Computed values

| Formula | Case | Theory | Remark | Energy of the heaped or upright form relative to the flat-lying form [eV] |
|---|---|---|---|---|
| Pd4/Ir(111) | unreacted with the surface | PBEsol | the same calculation in r2SCAN+rVV10 missed its lab check | 1.48 |
| adsorbed rhenium cluster of 4 atoms on clean RuAl(110) | unreacted with the surface | r2SCAN+rVV10 | this method missed its lab check; the slab's magnetism may be an artefact | 1.92 |
| Mg_n cluster (n = 5) adsorbed on a 1T-phase PtSe2 monolayer | unreacted with the surface | PBEsol | the same calculation in r2SCAN+rVV10 missed its lab check; rests on an intact structure that is metastable against reacting with the surface; the flat form isn't level | 0.15 |
| Zn4/Ti(0001) | unreacted with the surface | PBEsol | the same calculation in r2SCAN+rVV10 missed its lab check; a larger cell may hold a lower, longer shape; the program warned about an electronic state; the slab's magnetism may be an artefact | 1.05 |
| Sb_4 supported on β-Si3N4 (10-10) with 4.5 NH2 per nm² and 4.5 NH per nm² | unreacted with the surface | PBEsol | the same calculation in r2SCAN+rVV10 missed its lab check | -1.17 |
| a 4-atom Co cluster on bare α-MoO3(010) | unreacted with the surface | r2SCAN+rVV10 | this method missed its lab check; may include a change of the surface itself; an atom lies within the surface; the flat form isn't level | 0.32 |
| a 5-atom Re cluster on bare AlN(10-10) | unreacted with the surface | PBEsol | the same calculation in r2SCAN+rVV10 missed its lab check; a larger cell may hold a lower, longer shape | 0.12 |
| Nb5/Al(111) | unreacted with the surface | PBEsol | the same calculation in r2SCAN+rVV10 missed its lab check; rests on an intact structure that is metastable against reacting with the surface | 0.27 |
| Zn_4 on fully CH3-terminated Si(111) (one CH3 on each top Si atom) | unreacted with the surface | r2SCAN+rVV10 | this method missed its lab check | -0.54 |
| a 4-atom Fe cluster on bare MgO(100) | unreacted with the surface | HSE06+D3(BJ)//r2SCAN+rVV10 | the same calculation in r2SCAN+rVV10 missed its lab check; a larger cell may hold a lower, longer shape | 0.46 |
| Au_4/TiO2(110) (rutile, clean surface) | unreacted with the surface | PBEsol | the same calculation in r2SCAN+rVV10 missed its lab check; depends on the slab's thickness | 0.27 |
| Bi_6 supported on the 0.5 ML (2×1) phase of O chemisorbed in the threefold hollows of Mo(110) | unreacted with the surface | PBEsol | the same calculation in r2SCAN+rVV10 missed its lab check; a larger cell may hold a lower, longer shape; the flat form isn't level | 0.50 |
| a 3-atom Fe cluster on α-cristobalite SiO2(101) with 2.4 OSiMe3 and 2.4 OH per nm² | unreacted with the surface | rev-vdW-DF2 | the same calculation in r2SCAN+rVV10 missed its lab check; may include a change of the surface itself; an atom lies within the surface; rests on an intact structure that is metastable against reacting with the surface | 0.15 |
| Nb4/Pt(111) | unreacted with the surface | RPBE | the same calculation in r2SCAN+rVV10 missed its lab check | 0.97 |
| Pt_6 supported on the 0.5 ML (2×1) phase of O chemisorbed in the threefold hollows of W(110) | unreacted with the surface | r2SCAN+rVV10 | this method missed its lab check; a larger cell may hold a lower, longer shape; rests on an intact structure that is metastable against reacting with the surface; the flat form isn't level | 0.02 |
| a 2-atom Zn cluster on bare tetragonal W2N(001), of the β-Mo2N type | unreacted with the surface | RPBE | the same calculation in r2SCAN+rVV10 missed its lab check; the surface is metastable, as it has a lower form | 0.44 |
| a 4-atom Bi cluster on bare GaN(10-10) | unreacted with the surface | r2SCAN+rVV10 | this method missed its lab check | 0.97 |
| Mg4 adsorbed on clean wurtzite ZnO(10-10) | unreacted with the surface | PBEsol | the same calculation in r2SCAN+rVV10 missed its lab check; rests on an intact structure that is metastable against reacting with the surface; the flat form isn't level | 0.08 |